Computed values

Compound & Symmetry & System & Method & Result \\
\hline
HfSe2S & P21/m & temperature: 300 & Boltzmann equation in r2SCAN+rVV10 & mean lattice thermal conductivity at 300 K by the Boltzmann equation in r2SCAN 2.01 W/(m K); mean width of the phonons, as a share of their frequency, in r2SCAN with dispersion forces at 300 K 5.8 %; share of the lattice thermal conductivity that is tunnelling between modes at 300 K by the Boltzmann equation in r2SCAN 6.97 % \\
rhombohedral GaAl$_4$N$_5$ & #160 & temperature: 300, grain: 20 & Boltzmann equation in r2SCAN & mean lattice thermal conductivity at 300 K by the Boltzmann equation in r2SCAN 131.58 W/(m K); lattice thermal conductivity in its worst direction at 300 K by the Boltzmann equation in r2SCAN 58.63 W/(m K); ratio of the best direction's lattice thermal conductivity to the worst's at 300 K by the Boltzmann equation in r2SCAN 2.87; mean width of the phonons, as a share of their frequency, at 300 K by the Boltzmann equation in r2SCAN 0.20 %; mean lattice thermal conductivity in r2SCAN at 300 K in grains of 20 nm 22.8 W/(m K) \\
Hg2CdZnS4 & I-4 & temperature: 300 & Boltzmann equation in r2SCAN+rVV10 & mean lattice thermal conductivity at 300 K by the Boltzmann equation in r2SCAN 0.73 W/(m K); lattice thermal conductivity in its worst direction at 300 K by the Boltzmann equation in r2SCAN 0.70 W/(m K); ratio of the best direction's lattice thermal conductivity to the worst's at 300 K by the Boltzmann equation in r2SCAN 1.05; mean width of the phonons, as a share of their frequency, in r2SCAN with dispersion forces at 300 K 3.9 %; share of the lattice thermal conductivity that is tunnelling between modes at 300 K by the Boltzmann equation in r2SCAN 16.10 % \\
tetragonal ZnBeO$_2$ & #122 & temperature: 300, grain: 20 & Boltzmann equation in r2SCAN & mean lattice thermal conductivity at 300 K by the Boltzmann equation in r2SCAN 26.63 W/(m K); lattice thermal conductivity in its worst direction at 300 K by the Boltzmann equation in r2SCAN 23.50 W/(m K); ratio of the best direction's lattice thermal conductivity to the worst's at 300 K by the Boltzmann equation in r2SCAN 1.20; mean width of the phonons, as a share of their frequency, at 300 K by the Boltzmann equation in r2SCAN 0.89 %; share of the lattice thermal conductivity that is tunnelling between modes at 300 K by the Boltzmann equation in r2SCAN 1.14 %; mean lattice thermal conductivity in r2SCAN at 300 K in grains of 20 nm 5.8 W/(m K) \\